Simulation summary

amorphous Si$_{3}$N$_{4}$ film surface with NH$_{2}$ and NH site densities of 4.3 and 4.3 nm⁻², respectively, bis(ethylcyclopentadienyl)ruthenium adsorbed, 1.16 nm² supercell by rev-vdW-DF2//r2SCAN+rVV10 (remark: not checked against measurements; crowded by its periodic images; one patch of a glass that a learned potential made; the slab has a lower form) -> molecular adsorption energy (negative if bound) -0.80 eV
clean TiN(100) surface, tetrakis(dimethylamido)zirconium adsorbed on a full inhibitor layer of acetylacetone (enol) (bound by Hacac → C5H7O2* + ½ H2; 3.4 per nm²), less one molecule per cell,, 1.78 nm² supercell by optB88-vdW//r2SCAN+rVV10 (remark: not checked against measurements) -> molecular adsorption energy (negative if bound) -0.90 eV
methylated amorphous SiO2 (a model of SiOCH), with 2.8 Si-CH3 and 1.4 OH per nm², RuO4 adsorbed on a full inhibitor layer of octylphosphonic acid (bound by OctPO3H2 + OH* → PC8H18O3* + H2O; 0.7 per nm²), 1.45 nm² cell by rev-vdW-DF2//r2SCAN+rVV10 (remark: not checked against measurements; one patch of a glass that a learned potential made; the slab may have a lower form) -> molecular adsorption energy (negative if bound) -0.29 eV
bare Ru(0001), NH3 adsorbed on a full inhibitor layer of acetic acid (bound by AcOH → C2H3O2* + ½ H2; 7.6 per nm²), 1.57 nm² cell by r2SCAN+rVV10 (remark: this method missed its lab check on layers' densities and losses; includes a rearrangement of the surface) -> molecular adsorption energy (negative if bound) -0.65 eV
bare W(110), MoOF4 adsorbed on a full inhibitor layer of bis(dimethylamino)dimethylsilane (bound by SiMe2(NMe2)2 → SiC4H12N* + C2H6N*; 1.3 per nm²), 1.48 nm² cell by optB88-vdW//r2SCAN+rVV10 (remark: not checked against measurements) -> molecular adsorption energy (negative if bound) -1.46 eV
surface product of Ru(CpEt)2 + O-H* → O-Ru(CpEt)* + HCpEt on a-HfO$_{2}$ with 6.7 OH sites per square nanometer, H2 adsorbed, 1.19 nm² supercell by rev-vdW-DF2//r2SCAN+rVV10 (remark: not checked against measurements; one patch of a glass that a learned potential made; the adsorbed molecule has a nearly broken bond; the reference surface relaxed to a lower form) -> molecular adsorption energy (negative if bound) -0.17 eV
amorphous MoO$_{3}$ with 4.1 × 10¹⁴ OH/cm² (model of Mo native oxide), RuO4 adsorbed, 1.46 nm² supercell by r2SCAN+rVV10 (remark: not checked against measurements; one patch of a glass that a learned potential made) -> molecular adsorption energy (negative if bound) -0.59 eV
bare Mo(110), bis(ethylbenzene)molybdenum adsorbed on a full inhibitor layer of pyridine (bound by pyridine → C5H4N* + ½ H2; 4.6 per nm²), 1.54 nm² cell by rev-vdW-DF2//r2SCAN+rVV10 (remark: not checked against measurements; a structure isn't fully relaxed) -> molecular adsorption energy (negative if bound) -0.67 eV
amorphous Al2O3 with 7.2 OH per nm², WCl5 adsorbed, 1.11 nm² cell by HSE06-D3(BJ)//r2SCAN+rVV10 (remark: not checked against measurements; includes a surface proton's move; one patch of a glass that a learned potential made; the adsorbed molecule has a nearly broken bond; the slab has a lower form) -> molecular adsorption energy (negative if bound) -2.41 eV